{"compound": "protonolysis reaction SiCl2(OCH3)2(g) + CH3OH(g) → SiCl(OCH3)3(g) + HCl(g)", "method": "ωB97X-D3(BJ)", "reacting Si-Cl bond length in reactant 1 [angstrom]": 2.04, "Si-Cl Mayer BO (reacting bond, reactant 1)": 1.17, "q_Hirshfeld(Si) in the first reactant [e]": 0.46, "d(H–O) of the reacting bond in the second reactant [angstrom]": 0.96, "Mayer bond order of the reacting H-O bond in the second reactant": 0.98}
{"compound": "product adduct in the gas-phase ligand-exchange reaction of YCl3 with SiH2I2 to give YCl2I and SiH2ClI", "system": "spin-zero state", "method": "ωB97X-D3(BJ)", "r_Si–Cl (bond formed during the reaction) [angstrom]": 2.07, "Mayer bond order of the Si–Cl bond formed in the reaction": 1.06}